Simulation summary

Calculations on aluminum-site tin (SnAl) in monoclinic AlAs2Ga5Sb4 in Pm, #6 (1/4 substitution) with PET-OMat-S (machine-learned potential) yield a substitution energy of 0.7 eV.